| crystal | space group | functional | result |
|---|---|---|---|
| Ca1 Ge1 Zn11 | C2/m, No. 12 | DFT-r2SCAN | states at the Fermi level per eV per atom of its element (Ca 3d) 0.40; states at the Fermi level per eV per atom of its element (Zn 3d) 0.007; states at the Fermi level per eV per atom of its element (Ge 4s) 0.056; states at the Fermi level per eV per atom of its element (Ge 4p) 0.29 |
| Ta1 Zn5 | Cmmm, No. 65 | DFT-r2SCAN | shear modulus 63.1 GPa; Young's modulus 162 GPa; Poisson ratio 0.28; density 9.65 g/cm³; hydrostatic bulk modulus 123 GPa; universal anisotropy index 0.55 |